At the r2SCAN+U level, AlCrO₃ (R3̄, #148) shows a site magnetic moment (max.) of 2.41 μ_B, a saturation magnetic polarisation Js of 0.00 T and an energy advantage of parallel spin alignment over the best alternative arrangement of -76 meV per magnetic atom.